Simulation summary

formula, space group, case, theory, remark, result, experimental value
Ca1 Cd1 O6 Se1 Zn1, "R3, #146", on the lattice of CaZnCdTeO6, LDA, "doubtful: a control may not isolate what it is meant to, or may not be quite as described", computed band-gap energy 1.3 eV, -
Bi1 Ga2 Mn1 O8, "Cmmm, #65", -, GGA-PBEsol, -, volume per atom 11 Å^3/atom, -
Al2 C2 Ta1 Ti3, "P-3m1, #164", -, GGA-PBEsol, -, volume per atom 14 Å^3/atom, -
Mg2Sc2Co, I4/mmm, -, GGA-PBEsol, -, ν (Hill average) 0.318; polycrystalline longitudinal sound velocity 5.101 km s⁻¹; polycrystalline shear wave velocity 2.635 km s⁻¹; Debye temperature from elastic constants 326.5 K, -
As1 B2 Ga2 N3, "Imm2, #44", -, r²SCAN, doubtful, me* 0.82 m₀, -
cubic ZrO2, Fm-3m, -, HSE, doubtful: it includes the strain energy of another functional's geometry, formation energy per atom -3.6 eV per atom, "ZrO2 (monoclinic, P21/c): formation enthalpy = -261.5 kcal/mol (298 K)"
rock-salt HgS, Fm-3m, -, HSE, -, formation energy per atom 0.0 eV per atom, "HgS (P3121): formation enthalpy = -58.16 kJ/mol (298 K, red form)"
Hf1 P1 Ti1, "P-62m, #189", -0.5% uniaxial strain along [11-20], WC, -, density of states within about 0.2 eV of the Fermi energy 0.887 states/eV per atom, -